First-principles data

Formula & Symmetry & Method & Remark & Result & experimental value \\
\hline
Ba2ScHO3 & I4mm, #107 & DFT-r2SCAN & - & highest phonon frequency 968 cm-1; highest longitudinal phonon frequency at gamma 968 cm-1; mean phonon frequency 322 cm-1; Debye temperature of the mean phonon frequency 617 K; widest phonon gap 125 cm-1; zero point energy 59.8 meV/atom & - \\
MgMnTe2 & P-4m2, #115 & r²SCAN+rVV10 & - & highest phonon frequency 292 cm-1; highest longitudinal phonon frequency at gamma 290 cm-1; mean phonon frequency 144 cm-1; Debye temperature of the mean phonon frequency 276 K; widest phonon gap 54 cm-1; zero point energy 26.7 meV/atom & - \\
BaCa(SeO4)2 & R-3, #148 & DFT-r2SCAN & - & highest phonon frequency 918 cm-1; highest longitudinal phonon frequency at gamma 918 cm-1; mean phonon frequency 370 cm-1; Debye temperature of the mean phonon frequency 710 K; widest phonon gap 378 cm-1; zero point energy 68.8 meV/atom & - \\
K3VO(CO3)(O2)2 & Cm, #8 & DFT-r2SCAN & - & highest phonon frequency 1628 cm-1; highest longitudinal phonon frequency at gamma 1628 cm-1; mean phonon frequency 413 cm-1; Debye temperature of the mean phonon frequency 792 K; widest phonon gap 290 cm-1; zero point energy 76.8 meV/atom & - \\
cubic spinel zinc indate & - & DFT-r2SCAN & - & highest phonon frequency 596 cm-1; mean phonon frequency 320 cm-1; Debye temperature of the mean phonon frequency 615 K; widest phonon gap 30 cm-1; zero point energy 59.6 meV/atom; isochoric specific heat at 298 K 0.390 J/(g K) & - \\
EuCoOS & P6_3mc, #186 & DFT-r2SCAN & may be too low, without LO-TO splitting & highest phonon frequency 525 cm-1 & - \\
Sr2ScAlO5 & Cmc2_1, #36 & DFT-r2SCAN & - & highest phonon frequency 820 cm-1; highest longitudinal phonon frequency at gamma 820 cm-1; mean phonon frequency 346 cm-1; Debye temperature of the mean phonon frequency 664 K; widest phonon gap 0 cm-1; zero point energy 64.3 meV/atom & - \\
Ti2CN & R-3m, #166 & DFT-r2SCAN & - & highest phonon frequency 717 cm-1; mean phonon frequency 423 cm-1; Debye temperature of the mean phonon frequency 811 K; widest phonon gap 41 cm-1; zero point energy 78.6 meV/atom; isochoric specific heat at 298 K 0.579 J/(g K) & - \\
Sr2CaNbO6 & C2/m, #12 & DFT-r2SCAN & has imaginary modes; may be too low, without LO-TO splitting & highest phonon frequency 745 cm-1 & - \\
Nb4Co2C & Fd-3m, #227 & DFT-r2SCAN & - & highest phonon frequency 654 cm-1; mean phonon frequency 242 cm-1; Debye temperature of the mean phonon frequency 463 K; widest phonon gap 293 cm-1; zero point energy 44.9 meV/atom; isochoric specific heat at 298 K 0.304 J/(g K) & - \\
KBiP2Se6 & P2_1, #4 & r²SCAN+rVV10 & - & highest phonon frequency 524 cm-1; highest longitudinal phonon frequency at gamma 524 cm-1; mean phonon frequency 170 cm-1; Debye temperature of the mean phonon frequency 326 K; widest phonon gap 115 cm-1; zero point energy 31.6 meV/atom & - \\
TlAs2O6 & P-31m, #162 & DFT-r2SCAN & - & highest phonon frequency 757 cm-1; highest longitudinal phonon frequency at gamma 747 cm-1; mean phonon frequency 411 cm-1; Debye temperature of the mean phonon frequency 789 K; widest phonon gap 14 cm-1; zero point energy 76.5 meV/atom & - \\
K2MgZn2Se4 & C2/m & r²SCAN+rVV10 & - & highest phonon frequency 301 cm-1; highest longitudinal phonon frequency at gamma 299 cm-1; mean phonon frequency 136 cm-1; Debye temperature of the mean phonon frequency 261 K; widest phonon gap 0 cm-1; zero point energy 25.3 meV/atom & - \\
Cu2MnSbS4 & I-42m & DFT-r2SCAN & has imaginary modes; may be too low, without LO-TO splitting & highest phonon frequency 313 cm-1 & - \\
Ba2CaCuGa2F14 & C2/c & DFT-r2SCAN & - & highest phonon frequency 582 cm-1; highest longitudinal phonon frequency at gamma 582 cm-1; mean phonon frequency 262 cm-1; Debye temperature of the mean phonon frequency 503 K; widest phonon gap 26 cm-1; zero point energy 48.8 meV/atom & - \\
Ba2Ru3O8 & C2/m & DFT-r2SCAN & - & highest phonon frequency 637 cm-1; highest longitudinal phonon frequency at gamma 637 cm-1; mean phonon frequency 328 cm-1; Debye temperature of the mean phonon frequency 629 K; widest phonon gap 0 cm-1; zero point energy 61.0 meV/atom & - \\
K2SnSe3 & P-1, #2 & r²SCAN+rVV10 & - & highest phonon frequency 286 cm-1; highest longitudinal phonon frequency at gamma 286 cm-1; mean phonon frequency 117 cm-1; Debye temperature of the mean phonon frequency 225 K; widest phonon gap 30 cm-1; zero point energy 21.8 meV/atom & - \\
MnHfSb2O8 & Cmmm, #65 & r²SCAN+U & - & highest phonon frequency 832 cm-1; highest longitudinal phonon frequency at gamma 802 cm-1; mean phonon frequency 373 cm-1; Debye temperature of the mean phonon frequency 715 K; widest phonon gap 0 cm-1; zero point energy 69.3 meV/atom & - \\
Si(SeO3)2 & P2_1/c, #14 & DFT-r2SCAN & - & highest phonon frequency 892 cm-1; mean phonon frequency 450 cm-1; Debye temperature of the mean phonon frequency 862 K; widest phonon gap 27 cm-1; zero point energy 83.6 meV/atom; isochoric specific heat at 298 K 0.537 J/(g K) & - \\
germanium(IV) sulfate (Ge(SO4)2) & C2/c, #15 & r²SCAN+rVV10 & - & highest phonon frequency 1424 cm-1; highest longitudinal phonon frequency at gamma 1424 cm-1; mean phonon frequency 532 cm-1; Debye temperature of the mean phonon frequency 1020 K; widest phonon gap 237 cm-1; zero point energy 98.9 meV/atom & - \\
ZnCoTi(PO4)3 & R3c, #161 & r²SCAN+U & - & highest phonon frequency 1242 cm-1; highest longitudinal phonon frequency at gamma 1241 cm-1; mean phonon frequency 481 cm-1; Debye temperature of the mean phonon frequency 923 K; widest phonon gap 232 cm-1; zero point energy 89.5 meV/atom & - \\
NaBa3PaO6 & R-3c, #167 & DFT-r2SCAN & - & highest phonon frequency 661 cm-1; mean phonon frequency 223 cm-1; Debye temperature of the mean phonon frequency 428 K; widest phonon gap 66 cm-1; zero point energy 41.5 meV/atom; isochoric specific heat at 298 K 0.319 J/(g K) & - \\
CoCr2Se4 & C2/m & DFT-r2SCAN & - & highest phonon frequency 292 cm-1; mean phonon frequency 171 cm-1; Debye temperature of the mean phonon frequency 328 K; widest phonon gap 25 cm-1; zero point energy 31.8 meV/atom; isochoric specific heat at 298 K 0.342 J/(g K) & - \\
DyVO3 & Pnma & r²SCAN+U & - & highest phonon frequency 676 cm-1; mean phonon frequency 353 cm-1; Debye temperature of the mean phonon frequency 677 K; widest phonon gap 52 cm-1; zero point energy 65.6 meV/atom; isochoric specific heat at 298 K 0.367 J/(g K) & - \\
B2 rubidium chloride & - & r²SCAN+rVV10 & - & highest phonon frequency 181 cm-1; highest longitudinal phonon frequency at gamma 181 cm-1; mean phonon frequency 101 cm-1; Debye temperature of the mean phonon frequency 193 K; widest phonon gap 0 cm-1; zero point energy 18.7 meV/atom & RbCl (Fm-3m): zone-centre LO phonon 173 cm⁻¹ (infrared reflectivity oscillator fit), Debye temperature 165 K \\
Ca3V2Si3O12 & P-1, #2 & r²SCAN+U & - & highest phonon frequency 999 cm-1; mean phonon frequency 446 cm-1; Debye temperature of the mean phonon frequency 856 K; widest phonon gap 126 cm-1; zero point energy 83.0 meV/atom; isochoric specific heat at 298 K 0.687 J/(g K) & - \\
CaYSe2F & P4/nmm & DFT-r2SCAN & may be too low, without LO-TO splitting & highest phonon frequency 343 cm-1 & - \\
Gd2V2O7 & Fd-3m, #227 & r²SCAN+U & has imaginary modes; may be too low, without LO-TO splitting & highest phonon frequency 744 cm-1 & - \\
Ag2HgSiTe2Se2 & C2, #5 & r²SCAN+rVV10 & - & highest phonon frequency 424 cm-1; highest longitudinal phonon frequency at gamma 424 cm-1; mean phonon frequency 130 cm-1; Debye temperature of the mean phonon frequency 250 K; widest phonon gap 135 cm-1; zero point energy 24.3 meV/atom & - \\
MgTa2S4 & Imm2 & DFT-r2SCAN & - & highest phonon frequency 417 cm-1; highest longitudinal phonon frequency at gamma 414 cm-1; mean phonon frequency 250 cm-1; Debye temperature of the mean phonon frequency 479 K; widest phonon gap 0 cm-1; zero point energy 46.4 meV/atom & - \\
Li6Zr2O7 & C2/c & DFT-r2SCAN & - & highest phonon frequency 819 cm-1; mean phonon frequency 369 cm-1; Debye temperature of the mean phonon frequency 709 K; widest phonon gap 63 cm-1; zero point energy 68.7 meV/atom; isochoric specific heat at 298 K 0.845 J/(g K) & - \\
Na3Li3In2F12 & Ia-3d & DFT-r2SCAN & - & highest phonon frequency 601 cm-1; mean phonon frequency 274 cm-1; Debye temperature of the mean phonon frequency 525 K; widest phonon gap 57 cm-1; zero point energy 50.9 meV/atom; isochoric specific heat at 298 K 0.769 J/(g K) & - \\